Simulation summary

According to transition-state theory on optB88-vdW//r²SCAN+rVV10, the reaction Si(OH)(OtBu)3 → Si(OH)(OtBu)2* + OtBu* (Si(OH)(OtBu)3 = tris(tert-butoxy)(hydroxy)silane) at a full inhibitor layer of aniline (bound by aniline → C6H6N* + ½ H2; 2.6 per nm²), less one molecule per cell, on clean Mo(110) (1.54 nm² cell, gas at 10 Pa) (remark: not checked against measurements; with estimated vibrations) has a log10 of the forward rate constant from the adsorbed state (s⁻¹) at 250 °C of -14.1.
At the transition-state theory on ωB97M-V//r²SCAN+rVV10 level, the reaction O-H* + Ru(tmm)(CO)3 → O-Ru(CO)3(tmm·H)* (Ru(tmm)(CO)3 = tricarbonyl(trimethylenemethane)ruthenium) at a full inhibitor layer of benzoic acid (bound by PhCOOH + OH* → C7H5O2* + H2O; 3.4 per nm²), less one molecule per cell, on amorphous SiO2 with 4.1 OH per 100 Å² of surface (1.45 nm² cell, gas at 10 Pa) (remark: not checked against measurements; one patch of a glass that a learned potential made; the slab has a lower form; with estimated vibrations) shows a log10 of the forward rate constant from the adsorbed state (s⁻¹) at 250 °C of -5.3.
At the transition-state theory on optB88-vdW//r²SCAN+rVV10 level, the reaction Ru(acac)2(CO)2 → Ru(acac)2(CO)* + CO (Ru(acac)2(CO)2 = bis(acetylacetonato)dicarbonylruthenium) on amorphous Si3N4 with 4.3 NH2 and 4.3 NH per nm² (2.33 nm² cell, gas at 10 Pa) (remark: r2SCAN+rVV10 missed its lab check on sticking probabilities; its edge-sharing tetrahedra may be unusually reactive; one patch of a glass that a learned potential made; the saddle may be that of another motion; the slab has a lower form; with estimated vibrations) shows a log10 of the forward rate constant from the adsorbed state (s⁻¹) at 250 °C of -7.2.
At the transition-state theory on ωB97M-V//r²SCAN+rVV10 level, the reaction O-[C3H9Si]* + Hf(NMe2)4 → O-Hf(NMe2)3* + [C3H9Si]NMe2 (Hf(NMe2)4 = tetrakis(dimethylamido)hafnium) at a full inhibitor layer of (dimethylamino)trimethylsilane (bound by SiMe3(NMe2) + H* → SiC3H9* + C2H7N; 2.5 per nm²) on a-Si2N2O (NH2: 1.7 nm⁻², OH: 3.4 nm⁻², NH: 3.4 nm⁻²) (1.18 nm² cell, gas at 10 Pa) (remark: not checked against measurements; an unconfirmed saddle; its edge-sharing tetrahedra may be unusually reactive; one patch of a glass that a learned potential made; the slab has a lower form; with estimated vibrations) shows a log10 of the forward rate constant from the adsorbed state (s⁻¹) at 250 °C of -19.6.